| Formula | Symmetry | Functional | Remark | Energy of formation [eV/atom] |
|---|---|---|---|---|
| orthorhombic NiPt$_{2}$Rh$_{3}$Fe$_{2}$ | Pmm2 | r2SCAN | - | -0.09 |
| orthorhombic AuSbTe$_{2}$ | Cmmm | r2SCAN | - | 0.00 |
| cubic AlBa$_{2}$SbO$_{6}$ | Fm$\bar{3}$m | PBEsol | - | -2.61 |
| rhombohedral ordered Hg$_{0.4}$Zn$_{0.6}$S$_{0.2}$Te$_{0.8}$ | R3m | PET-MAD-S 1.6 (machine-learned potential) | - | -0.44 |
| rhombohedral AgCoLa$_{2}$ | R$\bar{3}$m | r2SCAN | - | -0.03 |
| orthorhombic IrTi | Pmma | vdW-DF3-opt2 | doubtful: it includes the strain energy of another functional's geometry | -0.88 |
| La3Co2O7 | I4/mmm | r2SCAN+rVV10 | doubtful | -2.85 |
| tetragonal Ni$_{3}$Ta$_{2}$ | P4/nmm | rSCAN | doubtful: it includes the strain energy of another functional's geometry | -0.28 |
| BaNb2O6 | Pbcn | r2SCAN | - | -3.15 |
| K4Au4SnPb | C2 | r2SCAN | - | -0.36 |
| SrCaNI | R-3m | PBEsol | - | -1.29 |
| CaAu5Ge2 | Immm | PBEsol | - | -0.28 |